Calculated properties

| Formula | Case | Method | Remark | Initial-state Ga 1s core-level shift (CLS) from the mean Ga binding energy in the defect-free film [eV] | Ga 1s BE shift (initial state only, same atom, defective minus pristine) [eV] |
|---|---|---|---|---|---|
| amorphous InGaZnO4 with a low mass density of 5.53 g cm⁻³ | Ga atom (bonded to 4 O; 3.89 Å from the defect) at an O vacancy holding one H (charge -1; as H on metal; the missing O was bonded to 1 In, 1 Ga and 1 Zn; nearest metals Zn at 1.8 Å, In at 2.4 Å, Ga at 2.8 Å, In at 2.9 Å and Zn at 3.0 Å) | r2SCAN | not checked against measurements; a learned potential made the glass; metals trap two of the electrons, and in HSE06 such forms are almost never as stable as charge +1; includes a lasting rearrangement of the glass; without the cell's charged background, about 0.2 eV higher per unit of positive charge; with the core hole its sign may differ | -0.18 | -0.09 |